When W3SiN6 (space group P63/mcm) is calculated with DFT (r2SCAN), the computed bandgap is 0.00 eV.